DFT results

HSE06 (partly with r2SCAN force constants) + T-matrix and Boltzmann transport gives a Ge-for-As substitution in AlAs (charge state -1, free-carrier scattering neglected, defect concentration 1 × 10²⁰ cm⁻³) (remark: the same calculation in r2SCAN missed its lab check on dopants that give free carriers; the defect's scattering is probably a little low; the change in the bonds probably reaches beyond the atoms calculated) a relative decrease in lattice thermal conductivity κL at 300 K of 17 % and an additional thermal resistivity at 300 K of 2.1 m K/kW. optB88-vdW//rev-vdW-DF2 gives the H2O* + I* -> HI* + OH* step on the Si-terminated tetragonal WSi2(112) slab (remark: the same calculation in rev-vdW-DF2 missed its lab check; a lower minimum lies just before the saddle; the top lies below the separated reactants or products) a reaction barrier referenced to the separately adsorbed reactants of 0.27 eV. PBE0-D3(BJ)/SMD//B3LYP-D4 with no outer waters and a literature proton hydration energy gives the dissociation of aqueous [Zn(NH2OH)(H2O)5]²⁺ into [Zn(NH2OH)(OH)(H2O)4]⁺ and H⁺ (ligand, in any protonation state: hydroxylamine) (remark: the same calculation in ωB97M-V/SMD missed its lab check; the method's mean absolute error on like measurements is 4.1 log units; a structure keeps a stray imaginary mode) an acid ionization constant (pK_a) at 25 °C of 7.6. ωB97M-V//ωB97X-D3(BJ) gives the gas-phase reaction ZrCl(OH)2⁻ → ZrCl(OH) + OH⁻ (remark: not checked against measurements; a ground state's spin is unsure) a dissociation energy at 0 K of 4.61 eV. r2SCAN + a Boltzmann size-effect model gives Sc2RuIn in P4/mmm ((111) top surface, current along [1-10], single crystal with fully diffuse surfaces) (remark: not checked against measurements; its bulk resistivity comes from a calculation that missed its lab check) a resistivity at 295 K for a film thickness of 5 nm of 53.8 micro-ohm cm, a resistivity at 295 K for a film thickness of 10 nm of 36.1 micro-ohm cm and a resistivity at 295 K for a film thickness of 20 nm of 26.6 micro-ohm cm. ωB97M-V/C-PCM//B3LYP-D4 gives the cleavage of the Si–C bond in Si(OH)3-CH2SiH3 (model cluster for SiC or SiCO) by aqueous HF2⁻ (associative pathway, 3 additional explicit waters, etchant concentration 1 mol/L) (remark: this method missed its lab check; the change with temperature is unreliable) a log10 of the Eyring rate constant per bond (s⁻¹) at 80 °C and 1 M etchant of -9.7. detailed balance with unit sticking on rev-vdW-DF2 gives SiF4 adsorbed on the Co/Si-terminated CoSi2(110) surface (remark: this method missed its lab check on binding energies) a desorption rate constant at 200 °C, log10(k/s⁻¹) of 13.0, a desorption rate constant at 300 °C, log10(k/s⁻¹) of 13.2 and a desorption rate constant at 400 °C, log10(k/s⁻¹) of 13.3. r2SCAN+rVV10 predicts that a vacuum-separated ZrO2 (100) slab containing 8 cation planes and constructed from the tetragonal structure (space group P42/nmc) (indices for (a, b, c) = (3.6, 3.6, 5.2) Å, 1 H2O(ads) per 37 Å² on each side) (remark: not checked against measurements; it may have no barrier to the lower form; only metastable) has a diagonal component of the surface stress tensor along the 5.20 Å cell edge (tension positive) of -1.67 N/m, a transverse surface stress (90° to the 5.20 Å cell axis, tensile > 0) of 2.03 N/m and an absolute shear surface stress along the 5.20 Å lattice vector of 0.00 N/m.